Fe-Co-Pt-Ni compound FeCo₂PtNi₄ in P4/mmm, Ag(Pt) center, 1 out of 4 by r2SCAN => electronic density of states near the Fermi level (within about 0.4 eV) 0.758 states/eV per atom, near-EF spin polarization -64.24 %, net spin magnetisation per cell 40.2 Bohr magnetons, largest local magnetic moment (spin contribution) 3.137 Bohr magnetons
L12 MnPt₃, Li(Pt) center, 1 out of 24 by r2SCAN => electronic density of states near the Fermi level (within about 0.4 eV) 0.642 states/eV per atom, near-EF spin polarization 14.11 %, net spin magnetisation per cell 35.13 Bohr magnetons, largest local magnetic moment (spin contribution) 3.990 Bohr magnetons